{"formula": "GaN", "case": "substitutional aluminum on the gallium site adjacent to a native nitrogen interstitial, charge -1, atom: N with 1 N at 1.49 Å, 2 Ga at 1.80 to 2.12 Å and 1 Al at 1.85 Å, part of the defect", "xc": "HSE06 ΔSCF on r2SCAN geometries", "remark": "such values missed their lab check", "N 1s core-level shift (CLS) referenced to the ideal bulk crystal [eV]": -1.15}